DFT results

According to ωB97X-D3(BJ), the transition state of the gas-phase protolysis GeH4 + CH3CH2OH → GeH3OCH2CH3 + H2 (singlet path) has a magnitude of the imaginary frequency of 1305 cm-1, a Ge-H distance (additional bond between the two reactants) of 2.04 Å, a Ge-H Mayer bond order (additional bond between the two reactants) of 0.14 and a total Hirshfeld charge on the first reactant's atoms of -0.04 e.